Computed values

WO3 (R-3c)
functional: r²SCAN
B0: 52 GPa
expt.: WO3 (P21/c): bulk modulus 27 GPa

RbCdCO3F (P-6m2)
functional: r²SCAN
electron band mass: 0.42 m_e

Ag-Cu-Bi compound AgCu2Bi4 (R-3m)
functional: PET-OMat-S (machine-learned potential)
remark: without LO-TO splitting
ω_max(Γ): 143 cm-1

uranium silver silicide (UAg2Si2) (I4/mmm)
functional: v2-sregTM
magnetic moment: 0.0 Bohr magnetons per atom